DFT results

Within DFT (r2SCAN), P_O in B-Nb2O5 (on the 4e site with 2 Nb neighbours at a mean 1.93 Å) is found to have a number of singly occupied orbitals in the +5 charge state of 0.0 and a number of singly occupied orbitals in the +4 charge state of 1.

Within DFT (r2SCAN), Ru_i in 3C-SiC (remark: a lower state may be missing; the spin is unsure) is found to have a number of singly occupied orbitals in the +2 charge state of 0.0, a number of singly occupied orbitals in the +1 charge state of 1 and an on-site magnetic moment of Ru in the +1 charge state, integrated over the PAW sphere of 0.12 μ_B.

Ta_i in rutile TiO2 was studied in DFT (r2SCAN) (remark: the spin is unsure; a lower state may be missing; the guest may have taken a host atom's site), where its number of singly occupied orbitals in the +5 charge state equals 0.0.

Mg_i in HfZrO4 (#2) (an ordered alloy) was studied in DFT (r2SCAN) (remark: a lower state may be missing), where its number of singly occupied orbitals in the +2 charge state equals 0.0, its number of singly occupied orbitals in the +1 charge state equals 1 and its on-site magnetic moment of Mg in the +1 charge state, integrated over the PAW sphere equals 0.01 μ_B.

N_i in monoclinic HfO2 was studied in DFT (r2SCAN) (remark: the spin is unsure; a lower state may be missing), where its number of singly occupied orbitals in the +3 charge state equals 0.0, its number of singly occupied orbitals in the +2 charge state equals 1, its number of singly occupied orbitals in the +1 charge state equals 0.0, its number of singly occupied orbitals in the 0 charge state equals 1, its number of singly occupied orbitals in the -1 charge state equals 0.0 and its on-site magnetic moment of N in the +2 charge state, integrated over the PAW sphere equals 0.52 μ_B.

O_Te in zinc blende ZnTe was studied in r2SCAN+rVV10, where its number of singly occupied orbitals in the 0 charge state equals 0.0, its number of singly occupied orbitals in the -1 charge state equals 1, its number of singly occupied orbitals in the -2 charge state equals 0.0 and its on-site magnetic moment of O in the -1 charge state, integrated over the PAW sphere equals 0.04 μ_B.

Within r2SCAN+rVV10, Pb_B in hexagonal BN is found to have a number of singly occupied orbitals in the +1 charge state of 0.0, a number of singly occupied orbitals in the 0 charge state of 1 and a number of singly occupied orbitals in the -1 charge state of 0.0.

Rh on Zn's site in wurtzite ZnO (P63mc) was studied in DFT (r2SCAN) (remark: the spin is unsure), where its number of singly occupied orbitals in the +3 charge state equals 0.0, its number of singly occupied orbitals in the +2 charge state equals 1, its number of singly occupied orbitals in the 0 charge state equals 3, its on-site magnetic moment of Rh in the +2 charge state, integrated over the PAW sphere equals 0.64 μ_B and its on-site magnetic moment of Rh in the 0 charge state, integrated over the PAW sphere equals 2.25 μ_B.

Within r2SCAN+rVV10, O_i in hexagonal CdS (remark: the spin is unsure; a lower state may be missing) is found to have a number of singly occupied orbitals in the +1 charge state of 1, a number of singly occupied orbitals in the 0 charge state of 0.0, a number of singly occupied orbitals in the -2 charge state of 0.0 and an on-site magnetic moment of O in the +1 charge state, integrated over the PAW sphere of 0.24 μ_B.

Within DFT (r2SCAN), C_Ga in zinc blende GaAs (#216) is found to have a number of singly occupied orbitals in the +1 charge state of 0.0, a number of singly occupied orbitals in the 0 charge state of 1, a number of singly occupied orbitals in the -1 charge state of 0.0 and an on-site magnetic moment of C in the 0 charge state, integrated over the PAW sphere of 0.16 μ_B.

Within DFT (r2SCAN), Na on Sc's site in ScAl7N8 (Cm) (an ordered alloy) is found to have a number of singly occupied orbitals in the -1 charge state of 1 and a number of singly occupied orbitals in the -2 charge state of 0.0.

Si on O's site in rutile GeO2 (P42/mnm) was studied in DFT (r2SCAN), where its number of singly occupied orbitals in the +4 charge state equals 0.0, its number of singly occupied orbitals in the +2 charge state equals 0.0 and its number of singly occupied orbitals in the +1 charge state equals 1.

K on Zn's site in ZnInGaO4 (R3m) was studied in DFT (r2SCAN), where its number of singly occupied orbitals in the 0 charge state equals 1 and its number of singly occupied orbitals in the -1 charge state equals 0.0.

Within DFT (r2SCAN), Pt on Zr's site in ZrO2 (P42/nmc) (remark: the spin is unsure) is found to have a number of singly occupied orbitals in the +5 charge state of 3, a number of singly occupied orbitals in the +4 charge state of 2, a number of singly occupied orbitals in the +3 charge state of 1, a number of singly occupied orbitals in the +1 charge state of 1, a number of singly occupied orbitals in the 0 charge state of 0.0 and a number of singly occupied orbitals in the -2 charge state of 0.0.

Ni_i in As2Se3 (#12) was studied in r2SCAN+rVV10 (remark: a lower state may be missing), where its number of singly occupied orbitals in the +2 charge state equals 2, its number of singly occupied orbitals in the +1 charge state equals 1, its number of singly occupied orbitals in the 0 charge state equals 0.0, its on-site magnetic moment of Ni in the +2 charge state, integrated over the PAW sphere equals 1.21 μ_B and its on-site magnetic moment of Ni in the +1 charge state, integrated over the PAW sphere equals 0.64 μ_B.

Interstitial Ti in Si2ON2 (Cmc21) was studied in DFT (r2SCAN) (remark: the spin is unsure; a lower state may be missing), where its number of singly occupied orbitals in the +3 charge state equals 1, its number of singly occupied orbitals in the +2 charge state equals 2, its number of singly occupied orbitals in the +1 charge state equals 3, its number of singly occupied orbitals in the -1 charge state equals 3, its number of singly occupied orbitals in the -3 charge state equals 1 and its on-site magnetic moment of Ti in the +3 charge state, integrated over the PAW sphere equals 0.95 μ_B.